Q: What does r2SCAN+rVV10 give for the reaction Ru(tmm)(CO)3 → Ru(tmm)(CO)2* + CO (Ru(tmm)(CO)3 = tricarbonyl(trimethylenemethane)ruthenium) at a full inhibitor layer of tris(dimethylamino)(methyl)silane (bound by SiMe(NMe2)3 + H* → SiC5H15N2* + C2H7N; 1.4 per nm²), less one molecule per cell, on a-SiO2 slab with 4.1 surface OH per nm² (in-plane cell area 1.45 nm²) (remark: an unconfirmed saddle; one patch of a glass that a learned potential made; the slab has a lower form)?
A: The net Bader charge of the reacting O atom at the TS is -1.48 e, the net Bader charge of the reacting Ru atom at the TS is 0.84 e and the net Bader charge of the reacting C atom at the TS is 1.19 e.

Task: estimate the r2SCAN+rVV10 result for the reaction O-H* + HfCpCl3 → O-HfCl3* + CpH (HfCpCl3 = trichloro(cyclopentadienyl)hafnium) at a full inhibitor layer of (dimethylamino)trimethylsilane (bound by SiMe3(NMe2) + H* → SiC3H9* + C2H7N; 2.5 per nm²), less one molecule per cell, on a-HfO2 slab with 6.7 surface OH per nm² (in-plane cell area 1.19 nm²) (remark: one patch of a glass that a learned potential made).
Answer: net Bader charge of the reacting O atom at the TS -1.27 e, net Bader charge of the reacting H atom at the TS 0.40 e, net Bader charge of the reacting Hf atom at the TS 2.53 e and net Bader charge of the reacting C atom at the TS -0.18 e

Q: What does r2SCAN+rVV10 give for the reaction O-H* + MoCl5 → O-MoCl4* + HCl at a full inhibitor layer of (dimethylamino)trimethylsilane (bound by SiMe3(NMe2) + H* → SiC3H9* + C2H7N; 2.7 per nm²) on a-Al2O3 slab with 7.2 surface OH per nm² (in-plane cell area 1.11 nm²) (remark: one patch of a glass that a learned potential made; the slab has a lower form)?
A: The net Bader charge of the reacting O atom at the TS is -1.08 e, the net Bader charge of the reacting H atom at the TS is 0.47 e, the net Bader charge of the reacting Mo atom at the TS is 2.21 e and the net Bader charge of the reacting Cl atom at the TS is -0.47 e.